Calculated properties

(101)-oriented α-cristobalite SiO2 with a single-silanol surface concentration of 4.9 × 10¹⁴ cm⁻², C atom (in C3H10HfNO2; bonded to 3 H and C) of the adsorbed product of the step O-Hf(NEtMe)2(OH)* + H2O → O-Hf(NEtMe)(OH)2* + HNEtMe (earlier: Hf(NEtMe)4 binds at O-H and loses NEtMe as HNEtMe, then H2O replaces the grafted group's NEtMe with OH, releasing HNEtMe), at a coverage of 0.61/nm² by r2SCAN ΔSCF on r2SCAN+rVV10 geometries (remark: its lab check passed, but had no case like this; the product may have lower forms) => core-level C 1s binding energy (from the vacuum level of the adsorbate-free surface, calibrated to one measured line) 290.30 eV